Calculated properties

## RbCdBr2F in P21/m
r²SCAN+rVV10 shifted to the HSE06 gap results
principal refractive index at 589 nm (axis close to the bc-plane normal): 1.77
n(589 nm) at 9° from c: 1.82
n$_b$(589 nm): 1.86

## Ba2Pd6PtGe in C2/m
r²SCAN results
mean Bader effective charge Q$_B$ of Ba: 1.33 e
mean Bader effective charge Q$_B$ of Pd: -0.38 e
mean Bader effective charge Q$_B$ of Pt: -0.72 e
mean Bader effective charge Q$_B$ of Ge: 0.34 e